At the PBEsol, for the best-conducting or the mean polarisation level, intermetallic Ba$_{4}$PtHg$_{3}$ [Im$\bar{3}$m, cubic] (wavelength: 800, thickness: 10) shows a lowest plasmon energy ħω_p (highest-conductivity or averaged polarization) of 8.10 eV.

According to PBEsol, for the best-conducting or the mean polarisation, the lithium niobium rhodium telluride Li$_{17}$Nb$_{3}$Rh$_{2}$Te$_{8}$ [P4/nmm, tetragonal] (wavelength: 633, thickness: 10) (remark: above a zero of ε1 at 0.57 eV that is too damped to count) has a lowest plasmon energy ħω_p (highest-conductivity or averaged polarization) of 12.81 eV.

According to r²SCAN+rVV10, for the best-conducting or the mean polarisation, the mercury niobium chloride Hg$_{4}$NbCl$_{6}$ [P$\bar{3}$1m, trigonal] has a lowest plasmon energy ħω_p (highest-conductivity or averaged polarization) of 2.33 eV.

At the PBEsol, for the best-conducting or the mean polarisation level, intermetallic BaCu$_{2}$Al$_{2}$ [I4/mmm, tetragonal] (wavelength: 555, thickness: 10) shows a lowest plasmon energy ħω_p (highest-conductivity or averaged polarization) of 11.04 eV.

According to r²SCAN, for the best-conducting or the mean polarisation, Li4Zn3Ga [P-4m2] has a lowest plasmon energy ħω_p (highest-conductivity or averaged polarization) of 2.64 eV.

According to r²SCAN, for the best-conducting or the mean polarisation, intermetallic K$_{2}$BaMgPt [P4/nmm, tetragonal] has a lowest plasmon energy ħω_p (highest-conductivity or averaged polarization) of 6.12 eV.